Simulation summary

r2SCAN+rVV10 gives AgI3Tl (P2_1/m) an interband part of Im ε(ω) at a photon energy of 0.5 eV of 20, an interband part of Im ε(ω) at a photon energy of 0.75 eV of 17, an interband part of Im ε(ω) at a photon energy of 1 eV of 9.3, an interband part of Im ε(ω) at a photon energy of 1.25 eV of 4.4, an interband part of Im ε(ω) at a photon energy of 1.5 eV of 2.7 and an interband part of Im ε(ω) at a photon energy of 2 eV of 1.0.
DFT-r2SCAN gives Ge2In3PdSr3 (P-62m) an interband part of Im ε(ω) at a photon energy of 3 eV of 12 and an interband part of Im ε(ω) at a photon energy of 5 eV of 4.8.
DFT-r2SCAN predicts that AuInSr (P-6m2) has an interband part of Im ε(ω) at a photon energy of 3 eV of 2.9 and an interband part of Im ε(ω) at a photon energy of 5 eV of 5.5.
DFT-r2SCAN gives BaGaZn (P-6m2) an interband part of Im ε(ω) at a photon energy of 0.5 eV of 16, an interband part of Im ε(ω) at a photon energy of 0.75 eV of 26, an interband part of Im ε(ω) at a photon energy of 1 eV of 34, an interband part of Im ε(ω) at a photon energy of 1.25 eV of 25, an interband part of Im ε(ω) at a photon energy of 1.5 eV of 20 and an interband part of Im ε(ω) at a photon energy of 2 eV of 8.6.
r2SCAN+rVV10 predicts that LaSe3 (Cmcm) has an interband part of Im ε(ω) at a photon energy of 3 eV of 2.4 and an interband part of Im ε(ω) at a photon energy of 5 eV of 6.9.
DFT-r2SCAN gives Al7Cu2LaY2 (R-3m) an interband part of Im ε(ω) at a photon energy of 0.5 eV of 40, an interband part of Im ε(ω) at a photon energy of 0.75 eV of 23, an interband part of Im ε(ω) at a photon energy of 1 eV of 28, an interband part of Im ε(ω) at a photon energy of 1.25 eV of 31, an interband part of Im ε(ω) at a photon energy of 1.5 eV of 34 and an interband part of Im ε(ω) at a photon energy of 2 eV of 29.
DFT-r2SCAN predicts that CaNpP2 (R-3m) has an interband part of Im ε(ω) at a photon energy of 0.5 eV of 4.7, an interband part of Im ε(ω) at a photon energy of 0.75 eV of 3.5, an interband part of Im ε(ω) at a photon energy of 1 eV of 3.8, an interband part of Im ε(ω) at a photon energy of 1.25 eV of 4.8, an interband part of Im ε(ω) at a photon energy of 1.5 eV of 6.1 and an interband part of Im ε(ω) at a photon energy of 2 eV of 8.7.
r2SCAN+U gives Cr2O3F (Imma) an interband part of Im ε(ω) at a photon energy of 3 eV of 1.4 and an interband part of Im ε(ω) at a photon energy of 5 eV of 5.2.
DFT-r2SCAN predicts that Al9Au2Ca3 (Immm) has an interband part of Im ε(ω) at a photon energy of 3 eV of 15 and an interband part of Im ε(ω) at a photon energy of 5 eV of 5.0.
DFT-r2SCAN predicts that Mo2Ta (I4/mmm) has an interband part of Im ε(ω) at a photon energy of 3 eV of 25 and an interband part of Im ε(ω) at a photon energy of 5 eV of 20.
DFT-r2SCAN predicts that filled skutterudite NdP12Ru4 has an interband part of Im ε(ω) at a photon energy of 3 eV of 13 and an interband part of Im ε(ω) at a photon energy of 5 eV of 17.
r2SCAN+rVV10 predicts that Bi4La2Zn (P-4m2) has an interband part of Im ε(ω) at a photon energy of 0.5 eV of 39, an interband part of Im ε(ω) at a photon energy of 0.75 eV of 18, an interband part of Im ε(ω) at a photon energy of 1 eV of 10, an interband part of Im ε(ω) at a photon energy of 1.25 eV of 9.1, an interband part of Im ε(ω) at a photon energy of 1.5 eV of 10 and an interband part of Im ε(ω) at a photon energy of 2 eV of 16.
DFT-r2SCAN predicts that B2Nb2W3 (C2/m) has an interband part of Im ε(ω) at a photon energy of 0.5 eV of 60, an interband part of Im ε(ω) at a photon energy of 0.75 eV of 51, an interband part of Im ε(ω) at a photon energy of 1 eV of 47, an interband part of Im ε(ω) at a photon energy of 1.25 eV of 40, an interband part of Im ε(ω) at a photon energy of 1.5 eV of 34 and an interband part of Im ε(ω) at a photon energy of 2 eV of 25.
DFT-r2SCAN predicts that PrAgAs2 (Pnma) has an interband part of Im ε(ω) at a photon energy of 0.5 eV of 7.7, an interband part of Im ε(ω) at a photon energy of 0.75 eV of 12, an interband part of Im ε(ω) at a photon energy of 1 eV of 10, an interband part of Im ε(ω) at a photon energy of 1.25 eV of 14, an interband part of Im ε(ω) at a photon energy of 1.5 eV of 17 and an interband part of Im ε(ω) at a photon energy of 2 eV of 16.
DFT-r2SCAN predicts that eta-N3Ta2 has an interband part of Im ε(ω) at a photon energy of 3 eV of 10 and an interband part of Im ε(ω) at a photon energy of 5 eV of 8.2.
DFT-r2SCAN predicts that Ag3CaIn3 (Pmmn) has an interband part of Im ε(ω) at a photon energy of 3 eV of 8.8 and an interband part of Im ε(ω) at a photon energy of 5 eV of 3.2.